Simulation summary

compound	space group	case	method	remark	result
LaZn4Si3	P4/mmm	-	PBEsol	-	volume 17.5 Å³ per atom
Mo$_{2}$O$_{6}$TiV	R3, No. 146	-	LDA	doubtful: it includes the strain energy of another functional's geometry	ΔH$_{f}$ -2.39 eV atom⁻¹
CuGa$_{3}$In$_{2}$O$_{6}$	C2/m, No. 12	-	MACE-MPA-0 (machine-learned potential)	-	lowest Γ-point phonon frequency excluding acoustic modes (imaginary reported as negative) 56.12 cm⁻¹
Cu$_{2}$GeS$_{2}$Se$_{2}$Zn	C2, No. 5	-	r2SCAN	-	volume 20.1 Å³ per atom
Ti$_{5}$WZn$_{2}$	I4/mmm, No. 139	-	vdW-DF3-opt1	-	electronic density of states near the Fermi level (within about 0.2 eV) 1.376 states/eV per atom
A15 vanadium-gallium	-	on the lattice of V3Al	AM05	-	electronic density of states near the Fermi level (within about 0.2 eV) 1.835 states/eV per atom; spin polarisation of the electronic states near the Fermi level -2.11 %
Ge$_{3}$SeTe$_{2}$	P3m1, No. 156	-	LDA	-	G$_{H}$ 33.95 GPa; E$_{Hill}$ 82.56 GPa; elastic constant C$_{11}$ 115.1 GPa; elastic constant C$_{12}$ 24.70 GPa; elastic constant C$_{13}$ 28.84 GPa
AsBaBiOSr$_{3}$	I4mm, No. 107	-	r2SCAN	-	electron effective mass m* 0.25 m0
CaGeInRh$_{3}$	P$\bar{6}$m2, No. 187	-	PBEsol	-	G$_{H}$ 51.69 GPa; E$_{Hill}$ 137.1 GPa; elastic constant C$_{11}$ 164.0 GPa; elastic constant C$_{12}$ 87.49 GPa; elastic constant C$_{13}$ 115.0 GPa; elastic constant C$_{33}$ 273.1 GPa
Hf$_{2}$IrMn$_{3}$	R$\bar{3}$m, No. 166	-	r2SCAN	not the ground state	electronic density of states near the Fermi level (within about 0.2 eV) 0.588 states/eV per atom; spin polarisation of the electronic states near the Fermi level 11.54 %; highest spin moment of any atom 3.252 μB
BaMg	P4/mmm, No. 123	-	r2SCAN	-	electrical resistivity at 300 K 29.2 micro-ohm cm
Cd$_{3}$SSe$_{3}$TeZn$_{2}$	Cm, No. 8	-1% uniaxial strain along [010]	HSE06	-	lattice parameter a 22.16 Å; lattice parameter b 4.184 Å; length of lattice vector c 5.987 Å; density 5.369 g/cm^3; average nearest-neighbor distance ⟨d$_{NN}$⟩ 2.517 Å; shortest Cd–X distance (X in the first shell) 2.557 Å